## CaMg2CdO4 (Cmmm), +1.5% biaxial strain in the (001) plane
DD-RSH-CAM results
calculated smallest direct gap: 5.787 eV

## LiKPdH2 (I4mm)
DFT (r2SCAN) results
density: 3.148 g/cm³
mean distance to the nearest neighbour: 2.031 Å
lattice constant a: 3.519 Å
lattice constant c: 13.16 Å
mean distance from the Li site to its 5 nearest neighbours: 2.606 Å

## Mg2Pd2Al (Immm)
DFT-PBEsol results
bulk modulus: 93 GPa

## Co4Mn3Fe (Im-3m)
DFT (r2SCAN) results
remark: without LO-TO splitting
highest zone-center phonon: 321 cm⁻¹

## HfTiMoZn (P4mm)
r2SCAN+SOC results
density of states within about 0.2 eV of the Fermi level: 0.870 states/eV per atom
mean Fermi velocity: 3.433 10⁵ m/s

## Y2ScPt6Pd3 (C2/m), -1.5% biaxial strain in the (010) plane
hybrid DFT (HSE06) results
density of states within about 0.4 eV of the Fermi level: 0.500 states/eV per atom
energy relative to the unstrained cell: 7.778 meV/atom
mean in-plane stress, positive in tension: -4.965 GPa

## In4SbAs3 (Pm-3m)
PBEsol+SOC results
density of states within about 0.2 eV of the Fermi level: 0.583 states/eV per atom

## TaNbMoAu (F-43m)
MACE-MPA-0 (machine-learned potential) results
lowest optical phonon at the zone centre (negative if imaginary): 123.4 cm⁻¹